We ran DFT-PBEsol on Bi substituting for Mn in Sr2MnTe2F2 [P-4m2] (1 in 4) and found that its net spin moment of the cell is 4 μB and its largest spin moment on one atom is 4.095 μB.
When a neutral vacancy on the Se sublattice (V_Se) (site 1 of 3) in Pb8S3Se3Te2 [Pm] (32-site supercell, all Δμ = 0 relative to the elemental phases) is calculated with DFT-PBEsol, the formation energy is 2.1 eV.
We ran rVV10+SOC on the (001) facet of TcUC2 [Pnma] (thickness t = 11.0 Å) and found that its work function is 4.8 eV.
When a (110) slab of W3GeSi5 (~9 Å thick, outermost Ge replaced by Pd) is calculated with hybrid DFT (HSE06), the work function is 4.5 eV.
When a Pb dopant on a P site (Pb_P) in skutterudite iridium triphosphide (1 out of 24) is calculated with DFT (r2SCAN), the lattice constant a is 8.111 Å, the mean distance from the doped site to its 4 nearest neighbours is 2.564 Å and the change in volume per atom is 2.532 %.
We ran PBEsol+D3(BJ) on SrSn2Ge2 [P-3m1] and found that its calculated band gap is 0.0 eV.
We ran r2SCAN+rVV10 on Sn2Pb2TeSe3 [Cm] and found that its formation energy is -0.5 eV per atom.
We ran DFT-PBEsol on the (100) surface of UAl4 [Imma] (6.5 Å film) (remark: not the ground state) and found that its mean distance to the nearest neighbour is 2.771 Å, its distance between the film's outermost nuclei is 4.599 Å and its shortest distance between two atoms is 2.653 Å.
We ran DFT-PBEsol on Ru8Nb3TaTi4 [R-3m] and found that its density of states within about 0.4 eV of the Fermi level is 1.122 states/eV per atom, its shear modulus (Hill average) is 72.11 GPa, its Young's modulus (Hill average) is 197.1 GPa, its elastic constant C11 is 353.0 GPa, its elastic constant C12 is 199.5 GPa and its elastic constant C13 is 188.3 GPa.
We ran DFT-PBEsol on a neutral Mo antisite on the Cu site (Mo_Cu) in CuMoTi [P4/nmm] (24-site supercell, all Δμ = 0 relative to the elemental phases) and found that its formation energy is 1.1 eV.
When the (111) facet of La3Sb [Pm-3m] (thickness t = 8.5 Å) is calculated with DFT-PBEsol, the work function is 2.9 eV.
When a neutral vacancy on the Hf sublattice (V_Hf) (8-fold site) in NiHf2Si2 [C2/m] (30-site supercell, all Δμ = 0 relative to the elemental phases) is calculated with DFT (r2SCAN), the formation energy is 4.0 eV.
We ran DFT-PBEsol on zirconium digermanide [P21/m] and found that its density of states within about 0.4 eV of the Fermi level is 0.295 states/eV per atom, its shear modulus (Hill average) is 79.38 GPa, its Young's modulus (Hill average) is 195.2 GPa, its Poisson's ratio (Hill average) is 0.229, its longitudinal speed of sound in a polycrystal is 5.536 km/s and its transverse speed of sound in a polycrystal is 3.281 km/s.
When neutral H in an interstitial position (H_i) in Cu3Na2KP2 [R-3m] (supercell of 32 atoms) is calculated with TM, the calculated gap between filled and empty levels is 0.000 eV.
We ran DFT (r2SCAN) on a neutral vacancy on the N sublattice (V_N) (next to 2 Ge and 2 Si) in SnGe2Si3N8 [Imm2] (supercell of 28 atoms) (remark: doubtful) and found that its net spin moment of the cell is 0.418 μB and its largest spin moment on one atom is 0.057 μB.
When the (110) facet of AlDy [Pm-3m] (thickness t = 5.0 Å) is calculated with PBEsol+SOC, the density of states within about 0.2 eV of the Fermi level is 3.889 states/eV per atom, the largest spin moment on one atom is 4.502 μB and the largest orbital moment on one atom, in size is 2.826 μB.
We ran MACE-MPA-0 (machine-learned potential) on a Ga dopant on a Zn site (Ga_Zn) in antiperovskite ZnFe3C (1 out of 8) and found that its substitution energy is -0.3 eV.
We ran r2SCAN+rVV10 on a Pb dopant on an In site (Pb_In) in TaInMn2O6 [R3] (1 out of 4) and found that its net spin moment of the cell is 1 μB and its largest spin moment on one atom is 4.319 μB.
We ran hybrid DFT (HSE06) on a (110) film of V2MoPd (about 11 Å thick, with Zn for the outermost Pd) and found that its density of states within about 0.2 eV of the Fermi level is 0.841 states/eV per atom.
When HfTa6Mo2 [C2/m] is calculated with DFT-PBEsol (remark: without LO-TO splitting), the highest zone-center phonon is 199 cm⁻¹.
We ran hybrid DFT (HSE06) on the (001) facet of Pd4W [I4/m] (thickness t = 3.8 Å) and found that its calculated band gap is 0.0 eV.
We ran PET-OMAD-S (machine-learned potential) on the (100) facet of MgCaSrAsSb [Cmc21] (thickness t = 9.0 Å) and found that its surface energy is 0.8 J/m².
We ran hybrid DFT (HSE06) on the (101) facet of lutetium lithium fluoride [I41/a] (thickness t = 9.2 Å) and found that its electron affinity is 1.3 eV.
When the (010) surface of Au3In5Sb [Imm2] (20.9 Å film) is calculated with DFT-PBEsol, the work function is 4.2 eV.